Simulation summary

When ordered Mg0.5Zn0.5Se [P63mc, No. 186] is calculated with GGA-PBE, the bulk modulus K is 50 GPa.

When MnP2V [P-3m1, No. 164] is calculated with PET-OMat-S (machine-learned potential), the bulk modulus K is 146 GPa.

We ran EAM (force field) on CoNi9Pt2 [P4/mmm, No. 123] and found that its bulk modulus K is 200 GPa.

We ran GGA-PBE on w-InN and found that its bulk modulus K is 121 GPa. Experimentally, it has a bulk modulus of 126 GPa (wurtzite).

We ran GGA-PBEsol on CGe [P3m1, No. 156] and found that its bulk modulus K is 186 GPa.

We ran SevenNet-l3i5 (machine-learned potential) on ordered GaP0.5Sb0.5 [P-4m2, No. 115] (on the lattice of Ga2AsSb) and found that its bulk modulus K is 40 GPa.

When fcc Pd is calculated with r²SCAN, the bulk modulus K is 186 GPa. As measured, it has a bulk modulus of 180 GPa (fcc).

When ordered Sn0.5Ge0.25Si0.25 [Pmm2, No. 25] is calculated with DFT-LDA, the bulk modulus K is 59 GPa.

We ran optB88-vdW on Ag3Sn [Pm-3m] and found that its bulk modulus K is 79 GPa.

We ran GGA-PBEsol on L12-ordered Au3Cu and found that its bulk modulus K is 171 GPa.

When AgLuS2 [R-3m] is calculated with PET-MAD-S 1.6 (machine-learned potential), the bulk modulus K is 85 GPa.

When bcc Na is calculated with PET-MAD-S 1.6 (machine-learned potential), the bulk modulus K is 9 GPa. In the lab, it shows a bulk modulus of 6.3 GPa (299 K, direct isothermal compression).

We ran rev-vdW-DF2 on rhombohedral graphite (C) and found that its bulk modulus K is 159 GPa. Experiment gives C (diamond, Fd-3m) a bulk modulus of 443 GPa (polycrystal, CVD diamond).

We ran SevenNet-l3i5 (machine-learned potential) on Se3SnZr [R3m, No. 160] and found that its bulk modulus K is 47 GPa.

When In2LaSn [P4/mmm, No. 123] (on the lattice of LaSnPb2) is calculated with r²SCAN, the bulk modulus K is 39 GPa.

We ran PET-MAD-S 1.6 (machine-learned potential) on Hf2N4TiZr [Cm, No. 8] and found that its bulk modulus K is 222 GPa.